Calculated properties

Within MACE-MPA-0 (machine-learned potential), Cs2Hg3Ti2S8 (P-1) is found to have a shear modulus (Hill average) of 5.10 GPa, a Young's modulus (Hill average) of 13.01 GPa, a Poisson's ratio (Hill average) of 0.276, a longitudinal speed of sound in a polycrystal of 1.958 km/s, a transverse speed of sound in a polycrystal of 1.089 km/s and an elastic Debye temperature of 114.4 K.

ScInSSe (R3m) was studied in r2SCAN, where its hole mass (harmonic mean over directions) equals 0.312 m_e, its shear modulus (Hill average) equals 20.05 GPa, its Young's modulus (Hill average) equals 49.90 GPa, its elastic constant C11 equals 79.46 GPa and its elastic constant C12 equals 21.14 GPa.

Within r2SCAN+SOC, Ag2CdPbS4 (I-42m) is found to have a formation energy of -0.33 eV per atom.

Within rVV10, Re2 S5 Te1 W1 (Cm, No. 8) is found to have a volume of 20.1 Å³ per atom.

LiNbO3-type ZnTiO3 (R3c, No. 161) was studied in r2SCAN+D3(BJ)-ATM, where its theoretical smallest direct gap equals 3.327 eV. Measurements on ZnTiO3 (R-3) find a band gap of 3.1 eV.

Within PBEsol, Cd2 Pb1 S1 Te3 Zn1 (Amm2, No. 38) (remark: without LO-TO splitting) is found to have a highest zone-center phonon of 201 cm⁻¹.

Within PET-OMat-S (machine-learned potential), Mo6 Nb1 Ta2 (P-31m, No. 162) is found to have a shear modulus (Hill average) of 85.59 GPa, a Young's modulus (Hill average) of 228.4 GPa, an elastic constant C11 of 342.9 GPa, an elastic constant C12 of 170.3 GPa, an elastic constant C13 of 183.5 GPa and an elastic constant C33 of 306.2 GPa.

titanite-type CaGe2O5 (C2/c, No. 15) (-2% uniaxial deformation along [010]) was studied in AM05, where its theoretical band gap equals 2.93 eV.

Within PBEsol, double perovskite Cs2NaScBr6 is found to have a lowest optical phonon at the zone centre (negative if imaginary) of 13.02 cm⁻¹.

Sn2PbSi (I-42d) (+2% uniaxial strain along [110]) was studied in optB88-vdW, where its lowest optical phonon at the zone centre (negative if imaginary) equals 30.78 cm⁻¹.

KIrSe2 (P-3m1) was studied in LDA, where its theoretical band gap equals 0.88 eV.

Within LDA, In1 Ni2 Pt3 (P4/mmm, No. 123) (at the lattice parameters of Pt3Ni2Au) is found to have a magnetic moment of 0.26 μB per atom.